DFT results

crystal, space group, functional, result
orthorhombic Ca₂Cu₂Sn₃, Cmcm, r2SCAN, mean Bader basin volume V_Bader of Ca 14.7 Å^3; mean Bader basin volume V_Bader of Cu 17.7 Å^3; mean Bader basin volume V_Bader of Sn 32.3 Å^3
CaSnCl6, C2/m, r2SCAN+rVV10, atomic volume 26.9 Å^3/atom
tetragonal CmZnSbO, P4/nmm, HSE06, computed minimum vertical gap between the valence and conduction bands 0.91 eV
orthorhombic C₁₈H₁₅Br₂Sb, Fdd2, r2SCAN+rVV10, average C Bader charge -0.09 e; average Sb Bader charge 1.79 e; average H Bader charge 0.06 e; average Br Bader charge -0.58 e
perovskite LuGaO₃, -, r2SCAN, electron effective mass m* 0.41 m_e
La2MgPd3As4, P-4m2, r2SCAN, ωp 3.13 eV; Fermi velocity vF (rms) 4.38 ×10⁵ m/s; resistivity–mean free path product (ρλ) 24.6 ×10⁻¹⁶ Ω m²; lowest plasma frequency ωp 2.09 eV; largest principal plasma frequency 3.54 eV; product of resistivity and electron mean free path along the most favourable axis 19.8 ×10⁻¹⁶ Ω m²
hexagonal Mg₆RhBi₂, P-62m, r2SCAN, real permittivity ε′ at 633 nm -0.55; imaginary relative permittivity (2nk) at 633 nm 18
orthorhombic TiZnInGa, Pmmm, r2SCAN, mean Bader basin volume V_Bader of Ti 11.9 Å^3; mean Bader basin volume V_Bader of Zn 16.1 Å^3; mean Bader basin volume V_Bader of In 20.3 Å^3; mean Bader basin volume V_Bader of Ga 18.6 Å^3